Computed values

- AlB2-type TiB2 (space group P6/mmm), -3% biaxial strain in the (11-20) plane: PBEsol min. optical phonon freq. at Γ (imag. as negative) 543.5 1/cm
- CSi3 (space group P-3m1): PET-OMAD-S (machine-learned potential) cell volume per atom 14.5 Å3/atom
- GaCu2 (space group I4/mmm): r²SCAN+rVV10 theoretical E_gap 0.00 eV
- AlCOSc (space group P6_3mc): PBE formation energy per atom -1.74 eV/atom
- Co9Fe (space group Amm2), -3% uniaxial strain along [010], other dimensions held: EAM (force field) E(ε) − E(0) 8.743 meV atom⁻¹, tension-positive uniaxial stress -9.114 GPa
- Br2Cl2W (space group Cm), at 3 GPa: PET-OMat-S+D3(BJ) (machine-learned potential) cell volume per atom 22.6 Å3/atom
- ordered Cd0.5Zn0.5Se (space group R3m), on the lattice of CdZnS2: PBEsol (remark: without LO-TO splitting) highest Γ-point phonon frequency 264 1/cm
- InNa3O2 (space group Pmmm): PBEsol formation energy per atom -0.95 eV/atom
- GeIn2O7Si (space group Cm): SevenNet-l3i5 (machine-learned potential) (remark: without LO-TO splitting) highest Γ-point phonon frequency 1031 1/cm
- CdGeLa2 (space group Amm2), on the lattice of La2CdSi: PBE average nearest-neighbour interatomic distance 3.001 Å, average nearest-neighbor distance at the 2-coordinate Ge site 2.805 Å
- Al9Ta2V (space group Fmmm): MACE-MPA-0 (machine-learned potential) min. optical phonon freq. at Γ (imag. as negative) 87.03 1/cm
- Bi3Ge2SbTe8, two-dimensional structure, +1.5% biaxial strain in its plane: r²SCAN (remark: doubtful) conduction band minimum below the vacuum level 4.29 eV
- anosovite-type N5Ta3: HSE06@PBE theoretical E_gap 2.41 eV
- Ta3B2Si (space group P-3m1): LDA mean density of states in a window of roughly ±0.2 eV centred on EF 0.367 states/eV per atom
- BaSrHfZrO6 (space group F-43m), on the lattice of BaSrHfTiO6: r²SCAN electron effective mass m* 0.47 m₀
- ordered Zr0.5Ti0.5H2 (space group C2/m), -2% biaxial strain in the (001) plane: PBE cell volume per atom 8.2 Å3/atom
- ordered CdS0.5Se0.5 (space group P-4m2), -3.6% biaxial strain in the (001) plane, other dimensions held: HSE06@PBE theoretical E_gap 1.65 eV
- CoFe2Pt (space group Pmm2), +1.6% biaxial strain in the (001) plane, other dimensions held: PBE mean density of states in a window of roughly ±0.4 eV centred on EF 0.698 states/eV per atom, spin polarisation near the Fermi level -55.72 %, max. atomic spin moment ms 2.936 Bohr magnetons
- ordered Si0.5Ge0.125Sn0.375 (space group P2), +2.25% shear strain between [001] and [010]: LDA E(ε) − E(0) 2.054 meV atom⁻¹, shear stress 1.185 GPa
- ordered Sn0.75Ge0.25S2, two-dimensional structure, +1% uniaxial strain along a shortest lattice vector: PBEsol unit-cell edge length a 3.617 Å, cell length b 12.38 Å, average nearest-neighbour interatomic distance 2.501 Å, height difference Δz between the highest and lowest atoms 3.026 Å, smallest first-neighbour distance of sulfur 2.397 Å, maximum first-shell bond length around sulfur 2.572 Å
- N5NbTiW3 (space group P3m1): PBE mean density of states in a window of roughly ±0.2 eV centred on EF 0.461 states/eV per atom
- TiSiC2 (space group R3m): PBEsol direction-averaged hole mass mh (harmonic mean) 1.395 m₀, Hill shear modulus 64.39 GPa, VRH-averaged elastic modulus E 173.5 GPa, single-crystal elastic constant C11 348.7 GPa, single-crystal elastic constant C12 112.9 GPa
- C2Ge2Si3Zr (space group P3m1): PET-OMAD-S (machine-learned potential) min. optical phonon freq. at Γ (imag. as negative) -80.47 1/cm
- ordered PbZr0.5Ti0.5O3 (space group P4mm), -3% uniaxial strain along [110]: SCAN (remark: doubtful: it relaxed to a cell whose proportions differ from the given one's by over 8%) cell volume per atom 13.5 Å3/atom